Calculated properties

zinc-blende gallium(III) arsenide, oxygen at an interstitial site (O_i), charge 0, C1 symmetry, atom: the defect's O, with 1 As and 1 Ga as neighbours; r2SCAN; As–O–Ga bond angle 135 degrees
gaseous AlO2, name: aluminium dioxide; ωB97X-D3(BJ); Hirshfeld charge on Al 0.80 e; lowest O Hirshfeld atomic charge -0.56 e; maximum O partial atomic charge (Hirshfeld) -0.24 e; Hirshfeld atomic spin population of aluminum 0.04; minimum stockholder (Hirshfeld) spin population at an individual O atom 0.05; maximum Hirshfeld spin population on a single O atom 0.91
the gas-phase dissociation CuCl(PF3) → CuCl + PF3; r2SCAN-D4//ωB97X-D3(BJ) (remark: not checked against measurements); bond dissociation energy (BDE) at 0 K 1.98 eV
monoclinic hafnium dioxide [P21/c, #14], cadmium incorporated on the hafnium sublattice (CdHf), charge -2, atom: O with 2 Hf at 1.97 to 2.05 Å and 1 Cd at 2.19 Å, 2.2 Å from the defect; PBEsol ΔSCF on r2SCAN geometries (remark: such values missed their lab check); O 1s XPS chemical shift vs. the equivalent site in the defect-free crystal -0.94 eV; O 1s core-level binding energy shift relative to the average over O sites in the perfect crystal -1.17 eV